First-principles data

r2SCAN (CP2K, on a learned potential's structure, mesh ang: 28, transmission mesh ang: 130) gives a Σ27(115) copper grain boundary modeled in a 2-fold cell with the atom at the small-volume site removed a specific resistance of 0.124 fΩ m².